Calculated properties

Pb2SnSe3 in Immm
functional: r²SCAN
density: 7.410 g/cm³
mean distance to the nearest neighbour: 3.042 Å
lattice constant a: 4.331 Å
lattice constant b: 6.129 Å
lattice constant c: 13.00 Å
mean distance from the Se site to its 6 nearest neighbours: 3.064 Å

YCuAg in C2/m, no. 12
functional: r²SCAN
density: 7.339 g/cm³
mean distance to the nearest neighbour: 2.652 Å
lattice constant a: 9.898 Å
lattice constant b: 4.035 Å
lattice constant c: 7.071 Å
β of the conventional cell: 123.5 °

InGa₂AlP₄ in R3m, no. 160
functional: r²SCAN
density: 3.881 g/cm³
mean distance to the nearest neighbour: 2.382 Å
lattice constant a: 3.937 Å
lattice constant c: 38.73 Å
mean distance from the P site to its 4 nearest neighbours: 2.416 Å

K₃Al₂GaSb₃H₃ in Cm, no. 8
functional: r²SCAN
density: 3.246 g/cm³
mean distance to the nearest neighbour: 2.180 Å
lattice constant a: 7.527 Å
lattice constant b: 13.04 Å
lattice constant c: 6.830 Å
β of the conventional cell: 111.6 °

Al₂B₄N₅P in R3, no. 146
functional: r²SCAN
density: 3.115 g/cm³
mean distance to the nearest neighbour: 1.630 Å
lattice constant a: 4.948 Å
lattice constant c: 14.95 Å
mean distance from the P site to its 3 nearest neighbours: 1.945 Å

Cu5Sb in C2/m
functional: GGA-PBEsol
density: 9.260 g/cm³
mean distance to the nearest neighbour: 2.568 Å
lattice constant a: 4.520 Å
lattice constant b: 8.207 Å
lattice constant c: 4.432 Å
β of the conventional cell: 106.5 °
measured: Cu5Sb (horsfordite): density = 8.81 g/cm³

Ti2PdFeZn2In2 in P-4m2
functional: r²SCAN
remark: doubtful
density: 8.036 g/cm³
mean distance to the nearest neighbour: 2.736 Å
lattice constant a: 4.500 Å
lattice constant c: 6.311 Å
mean distance from the Fe site to its 8 nearest neighbours: 2.727 Å

ditungsten nitride in Pmmn, no. 59
functional: r²SCAN
density: 17.50 g/cm³
mean distance to the nearest neighbour: 2.134 Å
lattice constant a: 2.876 Å
lattice constant b: 4.184 Å
lattice constant c: 6.019 Å
mean distance from W to its 2 nearest neighbours: 2.142 Å
measured: W2N (cubic, Fm-3m): density = 17.8 g/cm³ (298 K)

InGaPSb in R3m, no. 160
functional: r²SCAN
density: 5.112 g/cm³
mean distance to the nearest neighbour: 2.575 Å
lattice constant a: 4.253 Å
lattice constant c: 41.97 Å
mean distance from the Ga site to its 4 nearest neighbours: 2.597 Å

LaRh₂Si₂P in I4/mmm, no. 139
functional: r²SCAN
density: 6.232 g/cm³
mean distance to the nearest neighbour: 2.401 Å
lattice constant a: 4.135 Å
lattice constant c: 13.46 Å
mean distance from the P site to its 2 nearest neighbours: 2.268 Å

MoMn₂Pt in P4/mmm, no. 123
functional: GGA-PBEsol
density: 12.93 g/cm³
mean distance to the nearest neighbour: 2.608 Å
lattice constant a: 3.793 Å
lattice constant c: 3.580 Å
mean distance from the Mo site to its 12 nearest neighbours: 2.632 Å

PtZnAg₂ in P6̄m2, no. 187
functional: r²SCAN
density: 12.54 g/cm³
mean distance to the nearest neighbour: 2.762 Å
lattice constant a: 2.818 Å
lattice constant c: 9.171 Å
mean distance from the Zn site to its 12 nearest neighbours: 2.781 Å

Al₄PAs₂Sb in P4̄m2, no. 115
functional: r²SCAN
density: 3.586 g/cm³
mean distance to the nearest neighbour: 2.467 Å
lattice constant a: 4.070 Å
lattice constant c: 11.48 Å
mean distance from the Al site to its 4 nearest neighbours: 2.492 Å

BaCaAuBi in F4̄3m, no. 216
functional: r²SCAN
density: 7.571 g/cm³
mean distance to the nearest neighbour: 3.464 Å
lattice constant a: 7.999 Å
mean distance from the Bi site to its 8 nearest neighbours: 3.464 Å

TaNi₆Sn in P4/mmm, no. 123
functional: r²SCAN
density: 11.02 g/cm³
mean distance to the nearest neighbour: 2.555 Å
lattice constant a: 3.665 Å
lattice constant c: 7.315 Å
mean distance from the Sn site to its 12 nearest neighbours: 2.621 Å

Sb₂Te₅ in Fdd2, no. 43
functional: GGA-PBEsol
density: 5.403 g/cm³
mean distance to the nearest neighbour: 2.881 Å
lattice constant a: 15.50 Å
lattice constant b: 34.06 Å
lattice constant c: 4.106 Å
mean distance from the Te site to its first shell of neighbours: 2.903 Å

TiGeAs in P4/nmm, no. 129
functional: r²SCAN
density: 6.518 g/cm³
mean distance to the nearest neighbour: 2.615 Å
lattice constant a: 3.545 Å
lattice constant c: 7.921 Å
mean distance from the Ti site to its 9 nearest neighbours: 2.722 Å

Ca₂Ag₃La in P4/mmm, no. 123
functional: r²SCAN
density: 5.783 g/cm³
mean distance to the nearest neighbour: 3.220 Å
lattice constant a: 3.706 Å
lattice constant c: 11.35 Å
mean distance from the Ag site to its first shell of neighbours: 3.402 Å

Rb₂KTlI₄ in P2/m, no. 10
functional: r²SCAN
density: 4.038 g/cm³
mean distance to the nearest neighbour: 3.590 Å
lattice constant a: 8.863 Å
lattice constant b: 5.114 Å
lattice constant c: 8.868 Å
β of the conventional cell: 109.4 °

PdCu₂Ag in P4/mmm, no. 123
functional: r²SCAN
density: 10.26 g/cm³
mean distance to the nearest neighbour: 2.641 Å
lattice constant a: 4.003 Å
lattice constant c: 3.447 Å
mean distance from the Ag site to its 12 nearest neighbours: 2.705 Å

PdAgN2 in R-3m
functional: r²SCAN
density: 8.004 g/cm³
mean distance to the nearest neighbour: 2.048 Å
lattice constant a: 3.062 Å
lattice constant c: 18.57 Å
mean distance from the N site to its 4 nearest neighbours: 2.054 Å

Sn3PbS3Se in Cm
functional: GGA-PBEsol
density: 6.184 g/cm³
mean distance to the nearest neighbour: 2.854 Å
lattice constant a: 13.68 Å
lattice constant b: 4.122 Å
lattice constant c: 7.143 Å
β of the conventional cell: 99.94 °

SrMgAl₄ in P6/mmm, no. 191, +1% [112̄0] uniaxial strain
functional: r²SCAN
remark: doubtful: the k-mesh, or the interpolation on it, may be too coarse
density: 2.704 g/cm³
mean distance to the nearest neighbour: 2.848 Å
shortest distance from Sr to its first shell of neighbours: 3.443 Å
mean transverse strain: -0.378 %

HfZn₃ in Pm3̄m, no. 221
functional: GGA-PBEsol
density: 9.947 g/cm³
mean distance to the nearest neighbour: 2.807 Å
lattice constant a: 3.969 Å
mean distance from the Hf site to its 12 nearest neighbours: 2.807 Å

CaZnAg₄ in F4̄3m, no. 216
functional: r²SCAN
density: 7.492 g/cm³
mean distance to the nearest neighbour: 2.914 Å
lattice constant a: 7.808 Å
mean distance from the Zn site to its 16 nearest neighbours: 3.272 Å

Sr₃AlO in Pm3̄m, no. 221
functional: r²SCAN
density: 3.680 g/cm³
mean distance to the nearest neighbour: 2.798 Å
lattice constant a: 5.168 Å
mean distance from the Al site to its 12 nearest neighbours: 3.654 Å

CsZnInBr₆ in P312, no. 149
functional: HSE
density: 3.847 g/cm³
mean distance to the nearest neighbour: 2.758 Å
lattice constant a: 6.907 Å
lattice constant c: 8.279 Å
mean distance from Br to its 2 nearest neighbours: 2.665 Å

Sc₃HfTi₂P₆ in C2/m, no. 12
functional: r²SCAN
density: 4.724 g/cm³
mean distance to the nearest neighbour: 2.560 Å
lattice constant a: 6.332 Å
lattice constant b: 10.96 Å
lattice constant c: 6.385 Å
β of the conventional cell: 109.4 °

NaMnSb in P4/nmm, no. 129
functional: GGA-PBEsol
remark: not the ground state
density: 4.423 g/cm³
mean distance to the nearest neighbour: 2.845 Å
lattice constant a: 4.592 Å
lattice constant c: 7.112 Å
mean distance from the Na site to its 10 nearest neighbours: 3.263 Å
measured: density = 4.39 g/cm³ (Cu2Sb type, measured density), a = 4.478, c = 7.555 Å (neutron powder diffraction)

PbCd5Te2S4 in P1
functional: GGA-PBEsol
density: 5.551 g/cm³
mean distance to the nearest neighbour: 2.586 Å
lattice constant a: 7.285 Å
lattice constant b: 7.561 Å
lattice constant c: 8.126 Å
mean distance from S to its 4 nearest neighbours: 2.586 Å

Mg₃ZnS₄ in P4̄3m, no. 215
functional: r²SCAN
density: 2.528 g/cm³
mean distance to the nearest neighbour: 2.392 Å
lattice constant a: 5.595 Å
mean distance from the S site to its 4 nearest neighbours: 2.423 Å

Cu₂Pt₃ in P3̄m1, no. 164
functional: r²SCAN
density: 15.86 g/cm³
mean distance to the nearest neighbour: 2.499 Å
lattice constant a: 4.122 Å
lattice constant c: 5.069 Å
mean distance from the Pt site to its first shell of neighbours: 2.692 Å